Formula & Symmetry & Case & Method & Remark & Result \\
\hline
TaMnPt$_2$ & I4/mmm & - & LDA & - & m$_L$ (most magnetic element) 0.048 Bohr magnetons \\
MgMnSi & P4/nmm & +2.4% uniaxial strain along [001], other dimensions held & r²SCAN & doubtful & m$_L$ (most magnetic element) 0.020 Bohr magnetons; ΔE vs. the undeformed cell 4.653 meV atom⁻¹; σ$_{uniaxial}$ (tensile > 0) 3.750 GPa \\
MgCdCo2Ni2In2 & P-4m2 & - & r²SCAN & doubtful & m$_L$ (most magnetic element) 0.075 Bohr magnetons \\
TiCoNi$_2$ & P4/mmm & biaxially strained by -2% in the (001) plane & PBEsol & - & m$_L$ (most magnetic element) 0.023 Bohr magnetons; ΔE vs. the undeformed cell 10.33 meV atom⁻¹; average in-plane stress (tensile positive) -7.587 GPa \\
FePtPdMn & I-4m2 & - & PBEsol & not the ground state & m$_L$ (most magnetic element) 0.026 Bohr magnetons \\
Mg$_3$MnO$_4$ & Pmmm & - & LDA & - & m$_L$ (most magnetic element) 0.002 Bohr magnetons; Voigt-Reuss-Hill Poisson ratio ν$_{VRH}$ 0.242; aggregate compressional wave velocity V$_P$ 8.629 km s⁻¹; polycrystalline shear wave velocity 5.035 km s⁻¹; θ$_D$ from the mean sound velocity 790.5 K \\
CoPt$_2$Pd$_2$ & I4/mmm & - & PBEsol & - & m$_L$ (most magnetic element) 0.058 Bohr magnetons; Voigt-Reuss-Hill Poisson ratio ν$_{VRH}$ 0.330; aggregate compressional wave velocity V$_P$ 4.784 km s⁻¹; polycrystalline shear wave velocity 2.413 km s⁻¹; θ$_D$ from the mean sound velocity 334.3 K \\
Fe$_2$PtAgNi$_4$ & P4/mmm & - & LDA & - & m$_L$ (most magnetic element) 0.086 Bohr magnetons; Voigt-Reuss-Hill Poisson ratio ν$_{VRH}$ 0.315; aggregate compressional wave velocity V$_P$ 5.589 km s⁻¹; polycrystalline shear wave velocity 2.905 km s⁻¹; θ$_D$ from the mean sound velocity 426.6 K \\
MnTeS2 & R-3m & +2% biaxial strain in the (0001) plane & PBEsol & - & m$_L$ (most magnetic element) 0.008 Bohr magnetons; ΔE vs. the undeformed cell 7.147 meV atom⁻¹; average in-plane stress (tensile positive) 2.903 GPa \\
ScMnGe & P4/nmm & - & LDA & - & m$_L$ (most magnetic element) 0.023 Bohr magnetons; Voigt-Reuss-Hill Poisson ratio ν$_{VRH}$ 0.289; aggregate compressional wave velocity V$_P$ 5.735 km s⁻¹; polycrystalline shear wave velocity 3.123 km s⁻¹; θ$_D$ from the mean sound velocity 416.2 K \\
CoAu$_5$ & P4/mmm & - & PBEsol & - & m$_L$ (most magnetic element) 0.059 Bohr magnetons; Voigt-Reuss-Hill Poisson ratio ν$_{VRH}$ 0.420; aggregate compressional wave velocity V$_P$ 3.468 km s⁻¹; polycrystalline shear wave velocity 1.286 km s⁻¹; θ$_D$ from the mean sound velocity 172.6 K \\
B2 NiMn & Pm-3m & +1% equibiaxial strain in (001), other strain components zero & PBEsol & - & m$_L$ (most magnetic element) 0.010 Bohr magnetons; ΔE vs. the undeformed cell 2.277 meV atom⁻¹; average in-plane stress (tensile positive) 3.218 GPa \\
FeGeAl & I4mm & - & PBEsol & - & m$_L$ (most magnetic element) 0.027 Bohr magnetons \\
FeRh$_4$Zn$_2$Sn & P4/mmm & - & LDA & - & m$_L$ (most magnetic element) 0.073 Bohr magnetons; Voigt-Reuss-Hill Poisson ratio ν$_{VRH}$ 0.322; aggregate compressional wave velocity V$_P$ 5.597 km s⁻¹; polycrystalline shear wave velocity 2.870 km s⁻¹; θ$_D$ from the mean sound velocity 402.0 K \\
MnRhNiAl & Pmmm & - & PBEsol & - & m$_L$ (most magnetic element) 0.016 Bohr magnetons \\
MnAu$_5$Sb & P4/mmm & - & LDA & - & m$_L$ (most magnetic element) -0.034 Bohr magnetons; Voigt-Reuss-Hill Poisson ratio ν$_{VRH}$ 0.404; aggregate compressional wave velocity V$_P$ 3.385 km s⁻¹; polycrystalline shear wave velocity 1.361 km s⁻¹; θ$_D$ from the mean sound velocity 174.0 K \\
CoNi$_2$Pd & P4/mmm & - & WC & - & m$_L$ (most magnetic element) 0.091 Bohr magnetons \\
TaRuCoGa & F-43m & biaxially strained by -1% in the (111) plane & LDA & - & m$_L$ (most magnetic element) 0.024 Bohr magnetons; ΔE vs. the undeformed cell 3.581 meV atom⁻¹; average in-plane stress (tensile positive) -4.286 GPa \\
MnHg3Se4 & P-43m & - & PBEsol & doubtful: the differences between the cells may be largely numerical noise or rounding & m$_L$ (most magnetic element) 0.012 Bohr magnetons \\
Fe2Sb3 & R-3c & -0.75% biaxial strain in the (0001) plane & r2SCAN+rVV10 & doubtful & m$_L$ (most magnetic element) 0.098 Bohr magnetons; ΔE vs. the undeformed cell 0.720 meV atom⁻¹; average in-plane stress (tensile positive) -0.803 GPa \\
FePt2Ag & P4/mmm & - & PBEsol & - & m$_L$ (most magnetic element) 0.056 Bohr magnetons \\
CrCo$_2$Ni$_9$ & P4/mmm & - & LDA & - & m$_L$ (most magnetic element) 0.112 Bohr magnetons; Voigt-Reuss-Hill Poisson ratio ν$_{VRH}$ 0.300; aggregate compressional wave velocity V$_P$ 6.579 km s⁻¹; polycrystalline shear wave velocity 3.515 km s⁻¹; θ$_D$ from the mean sound velocity 540.6 K \\
FeCo$_2$Ni & I-4m2 & - & PBEsol & - & m$_L$ (most magnetic element) 0.049 Bohr magnetons \\
CoNiCu & P3m1 & pressurized to 12 GPa & LDA & - & m$_L$ (most magnetic element) 0.062 Bohr magnetons \\